With PET-OMat-S (machine-learned potential), we obtain for Rb4ZrTiSb4 in I222 a modulus of rigidity (Hill average) of 5.84 GPa, a modulus of elasticity (Hill average) of 15.57 GPa, a largest normal-mode wavenumber at the simulation cell's Brillouin-zone center of 268.2 1/cm, a mixing enthalpy with respect to Ibam Rb<sub>2</sub>TiSb<sub>2</sub> and Ibam Rb<sub>2</sub>ZrSb<sub>2</sub> of 3.227 meV per atom, a Hill-averaged Poisson ratio of 0.333 and a speed of sound (longitudinal, polycrystalline) of 2.503 km s⁻¹. With PET-MAD-S 1.6 (machine-learned potential), we obtain for Ag2SnS2Se in Cmc21 a modulus of rigidity (Hill average) of 9.09 GPa, a modulus of elasticity (Hill average) of 25.58 GPa, a Hill-averaged Poisson ratio of 0.408, a speed of sound (longitudinal, polycrystalline) of 3.362 km s⁻¹, a transverse elastic wave velocity in the polycrystal of 1.327 km s⁻¹ and a Θ<sub>D</sub> (elastic) of 151.9 K. With SevenNet-l3i5 (machine-learned potential), we obtain for MnWFeB<sub>2</sub> in Cmmm, no. 65 a modulus of rigidity (Hill average) of 107.7 GPa, a modulus of elasticity (Hill average) of 286.6 GPa, a largest normal-mode wavenumber at the simulation cell's Brillouin-zone center of 710.5 1/cm, a mixing enthalpy with respect to P4/mbm Mn<sub>2</sub>FeB<sub>2</sub> and P4/mbm W<sub>2</sub>FeB<sub>2</sub> of 19.48 meV per atom, a Hill-averaged Poisson ratio of 0.331 and a speed of sound (longitudinal, polycrystalline) of 6.271 km s⁻¹. With CHGNet 0.3.0 (machine-learned potential), we obtain for ScMoO2 in R-3m a modulus of rigidity (Hill average) of 32.03 GPa, a modulus of elasticity (Hill average) of 86.27 GPa, a stiffness matrix element C11 of 183.6 GPa, a stiffness matrix element C12 of 64.96 GPa, a stiffness matrix element C13 of 55.32 GPa and a stiffness matrix element C33 of 137.0 GPa. With SevenNet-0 (machine-learned potential), we obtain for KV<sub>2</sub>Br<sub>2</sub>Cl<sub>4</sub> in C2, no. 5 a modulus of rigidity (Hill average) of 4.98 GPa, a modulus of elasticity (Hill average) of 13.48 GPa, a largest normal-mode wavenumber at the simulation cell's Brillouin-zone center of 265.8 1/cm, a mixing enthalpy with respect to P-31m KV<sub>2</sub>Cl<sub>6</sub> and P-31m KV<sub>2</sub>Br<sub>6</sub> of -1.512 meV per atom, a Hill-averaged Poisson ratio of 0.353 and a speed of sound (longitudinal, polycrystalline) of 2.797 km s⁻¹. Calculations on CaMgAgGaSe4 in I-4 with PET-OMat-S (machine-learned potential) yield a modulus of rigidity (Hill average) of 10.64 GPa, a modulus of elasticity (Hill average) of 29.45 GPa, a largest normal-mode wavenumber at the simulation cell's Brillouin-zone center of 267.4 1/cm, a mixing enthalpy with respect to I-42m Mg<sub>2</sub>AgGaSe<sub>4</sub> and I-42m Ca<sub>2</sub>AgGaSe<sub>4</sub> of -1.066 meV per atom, a Hill-averaged Poisson ratio of 0.384 and a speed of sound (longitudinal, polycrystalline) of 3.722 km s⁻¹. With MACE-MPA-0 (machine-learned potential), we obtain for Fe<sub>2</sub>NiPt<sub>4</sub>In in Fmmm, no. 69 a modulus of rigidity (Hill average) of 66.87 GPa, a modulus of elasticity (Hill average) of 179.3 GPa, a largest normal-mode wavenumber at the simulation cell's Brillouin-zone center of 210.2 1/cm, a mixing enthalpy with respect to Pmmm Fe<sub>3</sub>Pt<sub>4</sub>In and Pmmm Ni<sub>3</sub>Pt<sub>4</sub>In of -25.54 meV per atom, a Hill-averaged Poisson ratio of 0.340 and a speed of sound (longitudinal, polycrystalline) of 4.318 km s⁻¹. With MACE-MPA-0 (machine-learned potential), we obtain for Ru3Co3Rh2 in Pmm2 a modulus of rigidity (Hill average) of 128.2 GPa, a modulus of elasticity (Hill average) of 328.6 GPa, a largest normal-mode wavenumber at the simulation cell's Brillouin-zone center of 225.8 1/cm, a mixing enthalpy with respect to Pmm2 Ru<sub>3</sub>Rh<sub>5</sub> and Pmm2 Ru<sub>3</sub>Co<sub>5</sub> of 11.64 meV per atom, a Hill-averaged Poisson ratio of 0.282 and a speed of sound (longitudinal, polycrystalline) of 6.180 km s⁻¹. With MACE-MPA-0 (machine-learned potential), we obtain for Sr<sub>2</sub>CdBi<sub>2</sub> in Cmc2<sub>1</sub>, no. 36 a modulus of rigidity (Hill average) of 12.69 GPa, a modulus of elasticity (Hill average) of 32.27 GPa, a largest normal-mode wavenumber at the simulation cell's Brillouin-zone center of 127.7 1/cm, a Hill-averaged Poisson ratio of 0.271, a speed of sound (longitudinal, polycrystalline) of 2.468 km s⁻¹ and a transverse elastic wave velocity in the polycrystal of 1.383 km s⁻¹. Calculations on Zr<sub>3</sub>Te<sub>2</sub>Se in R32, no. 155 with optPBE-vdW yield a modulus of rigidity (Hill average) of 58.34 GPa, a modulus of elasticity (Hill average) of 146.0 GPa, a largest normal-mode wavenumber at the simulation cell's Brillouin-zone center of 222.2 1/cm, a mixing enthalpy with respect to P-6m2 ZrTe and P-6m2 ZrSe of 39.66 meV per atom, a Hill-averaged Poisson ratio of 0.251 and a speed of sound (longitudinal, polycrystalline) of 4.931 km s⁻¹. Calculations on Ba<sub>2</sub>IrO<sub>3</sub> in Immm, no. 71 with SevenNet-0 (machine-learned potential) yield a modulus of rigidity (Hill average) of 32.57 GPa, a modulus of elasticity (Hill average) of 84.71 GPa, a Hill-averaged Poisson ratio of 0.301, a speed of sound (longitudinal, polycrystalline) of 3.821 km s⁻¹, a transverse elastic wave velocity in the polycrystal of 2.040 km s⁻¹ and a Θ<sub>D</sub> (elastic) of 257.9 K. Calculations on YFeGe in I4/mmm with SevenNet-l3i5 (machine-learned potential) yield a modulus of rigidity (Hill average) of 40.50 GPa, a modulus of elasticity (Hill average) of 105.5 GPa, a stiffness matrix element C11 of 179.0 GPa, a stiffness matrix element C12 of 75.37 GPa, a stiffness matrix element C13 of 68.00 GPa and a stiffness matrix element C33 of 86.61 GPa. With PET-OMat-S (machine-learned potential), we obtain for Ca2Mn2VO8 in C2 a modulus of rigidity (Hill average) of 53.68 GPa, a modulus of elasticity (Hill average) of 140.9 GPa, a largest normal-mode wavenumber at the simulation cell's Brillouin-zone center of 855.5 1/cm, a mixing enthalpy with respect to C2/m Ca<sub>2</sub>V<sub>3</sub>O<sub>8</sub> and C2/m Ca<sub>2</sub>Mn<sub>3</sub>O<sub>8</sub> of -9.716 meV per atom, a Hill-averaged Poisson ratio of 0.312 and a speed of sound (longitudinal, polycrystalline) of 7.121 km s⁻¹. Calculations on Ge4Sn5SiC6 in Cm with PET-MAD-S 1.6 (machine-learned potential) yield a modulus of rigidity (Hill average) of 67.34 GPa, a modulus of elasticity (Hill average) of 168.1 GPa, a largest normal-mode wavenumber at the simulation cell's Brillouin-zone center of 845.0 1/cm, a mixing enthalpy with respect to Pm Ge<sub>2</sub>Si<sub>3</sub>C<sub>3</sub> and Pm Ge<sub>2</sub>Sn<sub>3</sub>C<sub>3</sub> of 15.57 meV per atom, a Hill-averaged Poisson ratio of 0.248 and a speed of sound (longitudinal, polycrystalline) of 5.737 km s⁻¹. With MACE-MPA-0 (machine-learned potential), we obtain for Ta<sub>2</sub>NbCo<sub>2</sub>Cu in I4/mmm, no. 139 a modulus of rigidity (Hill average) of 50.46 GPa, a modulus of elasticity (Hill average) of 138.2 GPa, a largest normal-mode wavenumber at the simulation cell's Brillouin-zone center of 199.3 1/cm, a mixing enthalpy with respect to P4/mmm Ta<sub>3</sub>Co<sub>2</sub>Cu and P4/mmm Nb<sub>3</sub>Co<sub>2</sub>Cu of -14.16 meV per atom, a Hill-averaged Poisson ratio of 0.369 and a speed of sound (longitudinal, polycrystalline) of 4.472 km s⁻¹. Calculations on SrPdSb in P6<sub>3</sub>/mmc, no. 194 with PET-OMat-S (machine-learned potential) yield a modulus of rigidity (Hill average) of 17.73 GPa, a modulus of elasticity (Hill average) of 47.95 GPa, a stiffness matrix element C11 of 105.2 GPa, a stiffness matrix element C12 of 76.10 GPa, a stiffness matrix element C13 of 34.80 GPa and a stiffness matrix element C33 of 50.31 GPa.